Computed values

Within r2SCAN, an extra F atom in amorphous Ti42Si8N50 (in one cell, at the highest saddle of the easiest endless path, with nearby atoms Ti 2.01, Ti 2.03, Ti 2.07, N 2.30, Ti 2.49 Å away) (remark: a learned potential made the glass) is found to have an atoms-in-molecules (AIM) net charge on the F atom of -0.81 e, an approx. partial volume V_F of 4.3 Å^3 and a largest displacement of any host atom (here N) of 0.84 angstrom. Within r2SCAN on r2SCAN+rVV10 geometries, an F atom (bonded to Mo, and to Al of the surface) of intact adsorbed MoF6 on amorphous Al2O3 with 7.2 F per nm² (coverage 0.90 per nm²) (remark: one small patch, and a learned potential made the glass; the surface is metastable, as it has a lower form; at best metastable, as a reacted form is lower) is found to have a Bader atomic charge q(F) in the electronic ground state of -0.71 e. F_Si at the (110) stacking fault in molybdenum disilicide (MoSi₂) [I4/mmm] (one half-crystal displaced by 1/4[11̄1] relative to the other) was studied in r2SCAN, where its fluorine Bader net charge at the nearest site to the fault plane equals -0.88 e, its dNN(F), site closest to fault plane equals 1.88 angstrom, its Q_Bader(F), far from the fault equals -0.78 e, its shortest interatomic distance to F at a site far from the fault equals 2.151 angstrom and its relaxation volume far from the fault equals 1.4 Å^3. Within r2SCAN on r2SCAN+rVV10 geometries, an F atom (in FS; bonded to S) of reacted SF4 (split into FS (on Si) and 3 × F (on Si)) on unpassivated silicon (100) in the p(2×2) tilted-dimer structure (coverage 0.85 × 10¹⁴ cm⁻²) (remark: other products may be lower) is found to have a Bader atomic charge q(F) in the electronic ground state of -0.65 e.